Computed values

CaNa5P3Sr (I-4m2, No. 119); DFT-PBE; CBM effective mass 0.16 mₑ
NbMoSi4 (Cmmm); PET-OMat-S (machine-learned potential); incompressibility 185 GPa
CoNi2Sn6 (I4/mmm, No. 139); PET-OMat-S (machine-learned potential) (remark: without LO-TO splitting); highest Γ-point phonon frequency 184 cm^-1
orthorhombic BaO3Ti, ε_[100] = +1.5%, uniaxial; DFT-PBE; computed band gap 2.2 eV [experiment: BaO3Ti (P4mm): band gap = 3.3 eV (n-type)]
MoReS2Te2 (P-6m2, No. 187); PBE+D3(BJ); mean density of states in a window of roughly ±0.2 eV centred on E_F 0.444 states/eV per atom
BaCaO4Ru (I4mm, No. 107); DFT-PBE; mass per unit volume 5.705 g/cm3; average nearest-neighbor distance 2.151 Å; a 3.919 Å; lattice constant c 12.98 Å
TaSi2C3 (P3m1); r²SCAN+rVV10; mean atomic volume 11 Å3/atom
C6NbTa5 (P-6, No. 174), pressurized to 6 GPa; DFT-PBE; volumetric strain -2.307 %
Li2O6SbTa (R-3, No. 148); PBE+U; CBM effective mass 0.64 mₑ
Fe3Mn3Sn2 (P4mm, No. 99); LAK; computed band gap 0.0 eV
C2GeMo (P3m1, No. 156); PET-OMAD-S (machine-learned potential) (remark: without LO-TO splitting); highest Γ-point phonon frequency 705 cm^-1
C3HfVW (P-3m1, No. 164), P-3m1-ordered, unlike-pair fraction 0%; RPBE (remark: doubtful: it includes the strain energy of another functional's geometry); formation energy per atom -0.4 eV per atom